DFT results

Compound & Space group & Functional & K_0 [GPa] \\
\hline
Ge1 Mo1 Si5 W2 & C2 & PET-MAD-S 1.6 (machine-learned potential) & 193 \\
In4As3Sb & P-43m & PET-MAD-S 1.6 (machine-learned potential) & 52 \\
Cd1 H2 Sn1 Sr1 & P3m1 & r2SCAN & 39 \\
Pt4Al2P3I3 & P3m1 & PET-OMAD-S (machine-learned potential) & 76 \\
Ba1 O6 Pb1 Zr2 & Pmm2 & MACE-MPA-0 (machine-learned potential) & 137 \\
ordered In0.5Al0.5ScO3 & Cm & MACE-MPA-0 (machine-learned potential) & 128 \\
Be3 S2 Te2 Zn1 & R3m & PBE & 65 \\
Au5 Fe3 & P2/m & PET-OMat-S (machine-learned potential) & 131 \\
ScTaO4 & I-4m2 & PBEsol & 177 \\
Ti2Ta3Nb2C7 & R3m & MACE-MPA-0 (machine-learned potential) & 326 \\
ordered Mg0.5Hg1.5SO & P3m1 & MACE-MPA-0 (machine-learned potential) & 57 \\
ordered Si0.75Ge0.25 & P-4m2 & PBE & 82 \\
P2 S1 Se2 Y4 & P-42m & PBE & 43 \\
Pb3S2Se & P-3m1 & PBEsol & 58 \\
NaSc2AgO4 & C2/m & PBEsol & 102 \\
ordered InAl0.5Ga0.5S3 & R3 & r2SCAN & 89 \\
Al3 As5 In3 Sb1 & Cm & PET-MAD-S 1.6 (machine-learned potential) & 59 \\
Al4 As6 Ga2 In1 P1 & Cm & GFN1-xTB (tight binding) & 65 \\
Li7Au2N3 & R-3m & PBE & 67 \\
ordered Mg0.25Zn0.75SiO3 & C2 & SevenNet-0 (machine-learned potential) & 104 \\
MgZnSiO4 & C2/m & rigid-ion Morse (force field) & 116 \\
Hg3 S2 Se3 Te1 Zn3 & P31m & Stillinger-Weber (force field) & 66 \\
Co1 Ge2 Pd1 & P2_1 & MACE-MPA-0 (machine-learned potential) & 96 \\
HgSnN2 & P3m1 & PET-OMat-S (machine-learned potential) & 98 \\
Al12 Nb1 Ti1 W2 & I4/mmm & PBEsol & 138 \\
ScAlN2 & P4/mmm & PET-OMAD-S (machine-learned potential) & 207 \\
ordered Sn0.5Ge0.5O2 & Cmmm & SevenNet-l3i5 (machine-learned potential) & 190 \\
Al1 Ga1 N3 Sc1 & P3m1 & PBE & 161 \\
La1 Si2 Ti1 & Pmc2_1 & PET-MAD-S 1.6 (machine-learned potential) & 75 \\
ordered GaP0.5As0.5 & Pmn2_1 & r2SCAN & 80 \\
vacancy-ordered double perovskite Cs2SnI6 & - & PBEsol & 11 \\
ordered Mg0.5Zn0.5Se & P3m1 & PBE & 50 \\